First-principles data

rhombohedral CsZrTe2 (R-3m, no. 166) by r2SCAN+rVV10 -> volume 34.2 Å^3/atom
orthorhombic ordered CdTe0.75S0.25 (Pmm2, no. 25) by r2SCAN+rVV10 -> volume 31.9 Å^3/atom
VAlB4 (P6/mmm) by DFT-r2SCAN -> volume 8.2 Å^3/atom
tetragonal ZnAl (P4/nmm, no. 129) by DFT-r2SCAN -> volume 15.2 Å^3/atom